Simulation summary

SCAN gives B2 rhodium aluminide (space group Pm-3m) (-1% (111) biaxial strain) a near-Fermi-level density of states (DOS, window half-width ≈ 0.2 eV) of 0.230 states/eV per atom, an average electron speed at the Fermi level of 6.140 10⁵ m/s, an energy relative to the unstrained structure of 3.806 meV per atom and a mean in-plane stress σ∥ (positive = tensile) of -4.617 GPa.

optB88-vdW gives TiNbC (space group R3m) a near-Fermi-level density of states (DOS, window half-width ≈ 0.2 eV) of 0.795 states/eV per atom and an average electron speed at the Fermi level of 3.072 10⁵ m/s.

r²SCAN+rVV10 gives Ta3Pd (space group Pm-3n) a near-Fermi-level density of states (DOS, window half-width ≈ 0.2 eV) of 0.991 states/eV per atom.

HSE06 gives ordered AlSb0.75As0.25 (space group R-3m) (at p = 6 GPa) a near-Fermi-level density of states (DOS, window half-width ≈ 0.2 eV) of 0.329 states/eV per atom.

r²SCAN-L predicts that NiSiP (space group F-43m) (at the lattice parameters of NiAlP) has a near-Fermi-level density of states (DOS, window half-width ≈ 0.2 eV) of 0.535 states/eV per atom, an average electron speed at the Fermi level of 5.554 10⁵ m/s and a largest atomic spin magnetic moment of 0.001 μB.

r²SCAN+SOC predicts that PdAg3 (space group I4/mmm) has a near-Fermi-level density of states (DOS, window half-width ≈ 0.2 eV) of 0.264 states/eV per atom and an energy difference ΔE with respect to the Pm-3m phase of 1.63 meV per atom.

r²SCAN gives tungsten hemiboride (space group I4/mcm) a near-Fermi-level density of states (DOS, window half-width ≈ 0.2 eV) of 0.530 states/eV per atom.

mBEEF predicts that Ba2Zn3 (space group Immm) (at the lattice parameters of Ca2Zn3) has a near-Fermi-level density of states (DOS, window half-width ≈ 0.2 eV) of 0.494 states/eV per atom.

PBEsol gives Sm2ZnAl (space group P4/mmm) (at the lattice parameters of Sm2ZnIn) a near-Fermi-level density of states (DOS, window half-width ≈ 0.2 eV) of 4.312 states/eV per atom, an average electron speed at the Fermi level of 0.681 10⁵ m/s, a spin polarization around the Fermi energy of 84.77 % and a largest atomic spin magnetic moment of 5.692 μB.

r²SCAN predicts that CaLaMg4 (space group Immm) has a near-Fermi-level density of states (DOS, window half-width ≈ 0.2 eV) of 0.909 states/eV per atom.

r²SCAN predicts that Nb2TiAu2 (space group I4/mmm) has a near-Fermi-level density of states (DOS, window half-width ≈ 0.2 eV) of 0.882 states/eV per atom, a polarization-averaged intraband plasma energy of 4.075 eV, an unscreened plasma energy in the basal plane of 4.546 eV, a Drude plasma energy ħω_p along the c axis of 2.916 eV, a direction-averaged ρλ of 11.29 10⁻¹⁶ Ω m² and an in-plane ρλ product of 9.176 10⁻¹⁶ Ω m².

HSE06 gives TiIn3N4 (space group Pm) a near-Fermi-level density of states (DOS, window half-width ≈ 0.2 eV) of 0.297 states/eV per atom, a GH of 44.67 GPa, an E_Hill of 120.7 GPa, a Poisson's ratio from the Hill-averaged bulk and shear moduli of 0.351, an aggregate compressional wave velocity VP of 5.589 km/s and a vt (polycrystal) of 2.675 km/s.